Calculated properties

ordered In0.5Ga0.5Bi (space group P-4m2, tetragonal) | PBEsol | mean Fermi velocity 6.847 10⁵ m/s
Al2AsSb (space group Cm) | LDA (remark: doubtful) | mean Fermi velocity 9.344 10⁵ m/s